Calculated properties

InY₂Zn (Fm3̄m, #225) / r2SCAN / lightness (L*) 79 / CIELAB a* 1 / color parameter b* -1 / CIELAB chroma C* 1
NiIr3Ga4 (I4/mmm) / r2SCAN / lightness (L*) 78 / CIELAB a* 1 / color parameter b* 10 / CIELAB chroma C* 10
La2In5Ge (Pbam) / r2SCAN / lightness (L*) 88 / CIELAB a* -1 / color parameter b* 3 / CIELAB chroma C* 3
Zr4C2SbP (P-6m2) / r2SCAN / lightness (L*) 76 / CIELAB a* 2 / color parameter b* 9 / CIELAB chroma C* 10